compound	case	functional	remark	result
β-Si3N4(0001) surface bearing 6.0 NH2 and 6.0 NH per nm², with 2.7 HCl per nm² adsorbed	1.50 nm² cell	r2SCAN+rVV10	-	avg. Bader partial charge, added H on 1 N 0.47 e; r(H-N), average bond length for added H atoms bonded to 1 N 1.041 Å
HF/SiO2(0001) (α-quartz, 4.9 molecules nm⁻² adsorbed on the clean siloxane-bridged surface)	1.44 nm² cell	r2SCAN+rVV10	a rebuilt layer, which a real surface needn't reach	avg. Bader partial charge, added F on 1 Si -0.86 e; r(F-Si), average bond length for added F atoms bonded to 1 Si 1.577 Å
initially bare Cu(100), after adsorbing 3.9 I per nm²	1.01 nm² cell	r2SCAN+rVV10	-	avg. Bader partial charge, added I on 4 Cu -0.33 e; r(I-Cu), average bond length for added I atoms bonded to 4 Cu 2.707 Å
HCl-treated amorphous Al2O3 (bare before treatment, 2.7 HCl/nm² adsorbed)	1.11 nm² cell	r2SCAN+rVV10	a rebuilt layer, which a real surface needn't reach; one patch of a glass that a learned potential made	avg. Bader partial charge, added Cl on 1 Al -0.82 e; r(Cl-Al), average bond length for added Cl atoms bonded to 1 Al 2.137 Å